First-principles data

1. diffusion of the Ni vacancy along the coincidence interface of Pnma NiSi(010) with Ta-terminated WC-type TaN(0001), 5:19 heterointerface supercell, azimuthal angle 7.4°, misfit strain of 3.5% and -3% accommodated in TaN: r²SCAN (remark: this method missed its lab check; an idealized interface) segregation energy from the same defect in bulk NiSi (negative if bound) -1.10 eV
2. diffusion of the pair of substitutional Sn and a vacancy on Ni sites along the (110) twin boundary in MnP-type NiSi: RPBE (remark: not checked against measurements; the defect's lowest form includes an antisite, and might come apart) segregation energy from the same defect in bulk NiSi (negative if bound) -1.04 eV